Zr2MgScC in P4/mmm
functional: r2SCAN meta-GGA
reflectance trough wavelength: 410 nm
reflectance at the dip: 42 %

Ru2NiScC in P4/mmm
functional: r2SCAN meta-GGA
reflectance trough wavelength: 490 nm
reflectance at the dip: 48 %

CaRhZn4 in Pmma
functional: r2SCAN meta-GGA
reflectance trough wavelength: 440 nm
reflectance at the dip: 48 %

La6CBi2 in Fm-3m
functional: r2SCAN+rVV10
reflectance trough wavelength: 540 nm
reflectance at the dip: 28 %

SbAsP2 in R3m
functional: r2SCAN+rVV10
reflectance trough wavelength: 720 nm
reflectance at the dip: 48 %

PdIrZrSc in F-43m
functional: r2SCAN meta-GGA
reflectance trough wavelength: 440 nm
reflectance at the dip: 30 %

TlHg6Na in P4/mmm
functional: r2SCAN meta-GGA
reflectance trough wavelength: 650 nm
reflectance at the dip: 46 %

Sc7Rh2S2 in Imm2
functional: r2SCAN meta-GGA
reflectance trough wavelength: 470 nm
reflectance at the dip: 33 %

HfY2Si2 in P4/mbm
functional: r2SCAN meta-GGA
reflectance trough wavelength: 620 nm
reflectance at the dip: 43 %

RuMo3V3 in P21/m
functional: r2SCAN meta-GGA
reflectance trough wavelength: 420 nm
reflectance at the dip: 59 %

Ga4PdRu2La in R-3m
functional: r2SCAN meta-GGA
reflectance trough wavelength: 400 nm
reflectance at the dip: 44 %

rock-salt scandium monoselenide in Fm-3m
functional: r2SCAN meta-GGA
reflectance trough wavelength: 460 nm
reflectance at the dip: 4 %

InRh2Mg3 in Cmmm
functional: r2SCAN meta-GGA
reflectance trough wavelength: 420 nm
reflectance at the dip: 39 %

In4PtPd2Ba in R-3m
functional: r2SCAN meta-GGA
reflectance trough wavelength: 440 nm
reflectance at the dip: 37 %

Ni2Ti2Sc in P4/mbm
functional: r2SCAN meta-GGA
reflectance trough wavelength: 440 nm
reflectance at the dip: 48 %

Ga2Zr in I41/amd
functional: r2SCAN meta-GGA
reflectance trough wavelength: 630 nm
reflectance at the dip: 52 %

Al9Hf2Sc in P4/mmm
functional: r2SCAN meta-GGA
reflectance trough wavelength: 620 nm
reflectance at the dip: 47 %

Bi2SnMg in I-42d
functional: r2SCAN+rVV10
reflectance trough wavelength: 630 nm
reflectance at the dip: 35 %

FeV3Zr2 in R-3m
functional: r2SCAN meta-GGA
reflectance trough wavelength: 400 nm
reflectance at the dip: 54 %

ZrTeS in R3m
functional: r2SCAN+rVV10
reflectance trough wavelength: 430 nm
reflectance at the dip: 25 %

Ti3V3N in Fd-3m
functional: r2SCAN meta-GGA
reflectance trough wavelength: 700 nm
reflectance at the dip: 56 %

BaSrInGa in Amm2
functional: r2SCAN meta-GGA
reflectance trough wavelength: 650 nm
reflectance at the dip: 46 %

OsO2 in P42/mnm
functional: r2SCAN meta-GGA
reflectance trough wavelength: 430 nm
reflectance at the dip: 3 %

InAuMgLa in F-43m
functional: r2SCAN meta-GGA
reflectance trough wavelength: 460 nm
reflectance at the dip: 49 %